We ran CHGNet 0.3.0 (machine-learned potential) on the (101) surface of CuO in P42/mmc (10.1 Å film) and found that its surface energy is 0.48 J/m2.
We ran PET-OMat-S (machine-learned potential) on the (10$\bar{1}$0) Ir$_{2}$AlSi$_{2}$ surface in P$\bar{3}$m1, No. 164 (7.1 Å thick film) and found that its surface energy is 1.64 J/m2.
When the (110) chalcopyrite copper aluminium ditelluride surface (8.6 Å thick film) is calculated with PET-OMat-S (machine-learned potential), the surface energy is 0.33 J/m2.
When the (11$\bar{2}$0) B$_{2}$NP surface in P3m1, No. 156 (10.1 Å thick film) is calculated with PBEsol, the surface energy is 0.03 J/m2.
When the (100) Sr$_{2}$InSbN$_{4}$ surface in C2/m, No. 12 (17.4 Å thick film) is calculated with WC (remark: doubtful: it includes the strain energy of another functional's geometry), the surface energy is 1.94 J/m2.
When the (010) Si$_{2}$GeN$_{4}$ surface in P2$_{1}$/m, No. 11 (6.0 Å thick film) is calculated with MACE-MPA-0 (machine-learned potential), the surface energy is 2.20 J/m2.
When the (010) ordered Mg$_{0.25}$Cd$_{0.5}$Hg$_{0.25}$Se surface in Cm, No. 8 (6.4 Å thick film) is calculated with AM05, the surface energy is 0.34 J/m2.
We ran PBE on the (010) TiNb$_{2}$CN$_{2}$ surface in Imm2, No. 44 (6.5 Å thick film) (remark: doubtful: it includes the strain energy of another functional's geometry) and found that its surface energy is 1.34 J/m2.
When the (100) Si$_{2}$CGe surface in Pmn2$_{1}$, No. 31 (6.9 Å thick film) is calculated with WC (remark: doubtful: it includes the strain energy of another functional's geometry), the surface energy is 1.30 J/m2.
When the (010) ordered NbAs$_{1.5}$P$_{0.5}$ surface in Cm, No. 8 (10.0 Å thick film) is calculated with PET-OMAD-S (machine-learned potential), the surface energy is 1.70 J/m2.
When the (001) surface of TeO$_{2}$ (tellurium(IV) oxide) in P4$_{3}$2$_{1}$2, No. 96 (5.6 Å thick film) is calculated with PBE+D3(BJ), the surface energy is 1.04 J/m2.
When the (001) surface of Ta2NbC3 in Immm (9.5 Å film) is calculated with MS2 (remark: doubtful: it includes the strain energy of another functional's geometry), the surface energy is 3.60 J/m2.